Task: estimate the EAM (force field) result for a (001)-oriented Al2Cu surface (C2/m, #12) (13.5 Å thick layer).
Answer: surface energy σ 1.11 J m⁻²

Q: What does DFT (PBEsol) give for the (111) surface of Co (Fm-3m) (22.1 Å film)?
A: The avg. NN distance r_NN is 2.425 angstrom, the geometric slab thickness excluding atomic radii is 19.92 angstrom and the shortest interatomic contact is 2.398 angstrom.

Task: estimate the HSE06@PBE result for an ultrathin sheet of Sb2Se2Te (R3m, #160) (N = 2 layers) (remark: doubtful).
Answer: ionization potential (IP) 5.49 eV

Task: estimate the DFT-LDA result for the neutral Ti vacancy (V_Ti) in TiBrCl (P4/nmm, #129) (relative to the pure elements, supercell of 24 atoms).
Answer: formation energy E_f -0.52 eV

Task: estimate the DFT (PBE) result for Ta3Hf2MnSb2 (Pm, #6).
Answer: magnetization M 0.12 μB/atom

Task: estimate the r2SCAN+rVV10 result for Fe substituting for Ti in SrTiO3 (R3m) (1 in 7) (remark: doubtful).
Answer: net spin magnetisation per cell 4 μ_B and maximum site-projected spin moment 3.244 μ_B

Task: estimate the PET-OMat-S (machine-learned potential) result for luzonite-type In0.25Ga0.75As.
Answer: cell volume per atom 25.3 A^3/atom

Q: What does vdW-DF2 give for the neutral W vacancy (V_W) in WRuO4 (P-42_1m, #113) (24-atom supercell)?
A: The electronic density of states near the Fermi level (within about 0.4 eV) is 0.343 states/eV per atom.

Q: What does DFT (PBEsol) give for ordered W0.5Mo0.5N (P6_3/mmc, #194)?
A: The unit cell dimension a is 2.840 angstrom and the cell parameter along the c axis is 11.39 angstrom.

Q: What does DFT (r2SCAN) give for a (010)-oriented Ta3CN2 surface (Amm2, #38) (4.5 Å thick layer)?
A: The avg. NN distance r_NN is 2.003 angstrom, the geometric slab thickness excluding atomic radii is 3.533 angstrom and the shortest interatomic contact is 1.980 angstrom.

Q: What does DFT-LDA give for Ga at the Si position (Ga_Si) (site 4 of 4) in ordered Sn0.1Si0.4Ge0.5 (Cm, #8) (1/12 substitution) (remark: doubtful: it includes the strain energy of another functional's geometry)?
A: The ΔE_sub is 0.01 eV.

Task: estimate the DFT (PBEsol) result for Fe6AlInC2 (Fm-3m, #225) (remark: doubtful).
Answer: bulk elastic modulus 244 GPa